crystal	space group	system	theory	remark	result	experimental value
Ta3Ti5Si8	Pmm2	-	PBE	-	volume 15.1 A^3/atom	-
ordered In₀.₂₅Ga₀.₂₅Al₀.₅Sb	No. 8	tellurium on the antimony site (Te_Sb) (next to 3 Al and 1 In), 25% Te doping	r2SCAN	-	a-axis length 14.83 Å; length of lattice vector b 4.498 Å; lattice parameter c 7.706 Å; doped-site bond distance d_avg, averaged over the 4 nearest neighbours 2.837 Å; relative change in volume per atom 3.259 %	-
CdCl2-type nickel dichloride	No. 166	selenium on the chlorine site (Se_Cl), doped with 7.14% selenium and biaxially strained by -2% in the (0001) plane	r2SCAN+rVV10	doubtful	calculated largest spacing between adjacent energy levels near the Fermi level 0.841 eV	undoped NiCl2 (R-3m): band gap 4.7 eV
ordered SnS₀.₅Se₁.₅	No. 8	-	r2SCAN+D3(BJ)	-	formation enthalpy -0.47 eV atom⁻¹	-